First-principles data

Within MVS, the point defect N_O (6-fold site) in Na4NpO5 in I4/m, #87 (substituted fraction x = 1/15) is found to have a net spin magnetisation per cell of 4.003 Bohr magnetons and a largest atomic spin magnetic moment of 1.319 Bohr magnetons.

The point defect S_O in Ca4IrO6 in R-3c, #167 (substituted fraction x = 1/24) was studied in r²SCAN, where its net spin magnetisation per cell equals 4 Bohr magnetons and its largest atomic spin magnetic moment equals 0.529 Bohr magnetons.

The point defect Mn_W in 2H-WTe2 (substituted fraction x = 1/8) was studied in optB88-vdW, where its net spin magnetisation per cell equals 1 Bohr magnetons and its largest atomic spin magnetic moment equals 2.522 Bohr magnetons.

The point defect N_O in KRhO2 in R-3m, #166 (7.14% N substitution) was studied in PBEsol, where its net spin magnetisation per cell equals 1 Bohr magnetons and its largest atomic spin magnetic moment equals 0.236 Bohr magnetons.

C substituting for N (next to 2 In, 2 Sc and 2 Y) in YSc4In3N8 in C2/m (1 in 16) was studied in PBEsol (remark: doubtful), where its net spin magnetisation per cell equals 0.378 Bohr magnetons and its largest atomic spin magnetic moment equals 0.135 Bohr magnetons.

Within HSE06, the neutral point defect V_Ga (site 5 of 6) in Ga6P5Sb in P3m1, #156 (48 atoms per supercell) (remark: doubtful) is found to have a net spin magnetisation per cell of 0.500 Bohr magnetons and a largest atomic spin magnetic moment of 0.118 Bohr magnetons.

Within EV93, the neutral point defect V_Br in CsSrBiBr6 in P312, #149 (27 atoms per supercell) is found to have a net spin magnetisation per cell of 1.001 Bohr magnetons and a largest atomic spin magnetic moment of 0.431 Bohr magnetons.

Within TASK, the point defect Pd_P (site 4 of 4) in monoclinic ZnP2 (6.25% Pd substitution) (remark: doubtful) is found to have a net spin magnetisation per cell of 0.333 Bohr magnetons and a largest atomic spin magnetic moment of 0.080 Bohr magnetons.

Within r2SCAN-L, the point defect Ga_Ge in YZnGeN3 in Cc, #9 (substituted fraction x = 1/6) is found to have a net spin magnetisation per cell of 1 Bohr magnetons and a largest atomic spin magnetic moment of 0.292 Bohr magnetons.

The point defect Ge_In (site 1 of 3) in tetragonal In2S3 (substituted fraction x = 1/16) was studied in r2SCAN+D3(BJ) (remark: doubtful), where its net spin magnetisation per cell equals 0.017 Bohr magnetons and its largest atomic spin magnetic moment equals 0.004 Bohr magnetons.

Te substituting for Cl (site 1 of 2) in Cs4AuHCl2 in P2/m (1 in 8) was studied in r²SCAN, where its net spin magnetisation per cell equals 1 Bohr magnetons and its largest atomic spin magnetic moment equals 0.757 Bohr magnetons.

The point defect Ga_Co in Ru2Ir9Co in P4/mmm, #123 (substituted fraction x = 1/4) was studied in vdW-DF2 (remark: doubtful), where its net spin magnetisation per cell equals 0.762 Bohr magnetons and its largest atomic spin magnetic moment equals 0.762 Bohr magnetons.

Within r2SCAN+D4, the point defect I_S (next to 1 Hg and 3 Mg) in MgHgZn2S4 in R3m, #160 (substituted fraction x = 1/16) (remark: doubtful) is found to have a net spin magnetisation per cell of 0.333 Bohr magnetons and a largest atomic spin magnetic moment of 0.033 Bohr magnetons.

Within PBEsol, the point defect Ni_Al in alpha-AgAlO2 (14.3% Ni substitution) is found to have a net spin magnetisation per cell of 1.001 Bohr magnetons and a largest atomic spin magnetic moment of 0.759 Bohr magnetons.

The point defect Cl_O (3-fold site) in a sheet of MnTeMoO6 (substituted fraction x = 1/24) was studied in PBEsol (remark: not the ground state), where its net spin magnetisation per cell equals 21 Bohr magnetons and its largest atomic spin magnetic moment equals 4.218 Bohr magnetons.

The neutral point defect V_Mo (next to 3 Se and 3 Te) in Mo2SSe2Te in P-6m2, #187 (36 atoms per supercell) was studied in r2SCAN+rVV10 (remark: doubtful), where its net spin magnetisation per cell equals 0.125 Bohr magnetons and its largest atomic spin magnetic moment equals 0.037 Bohr magnetons.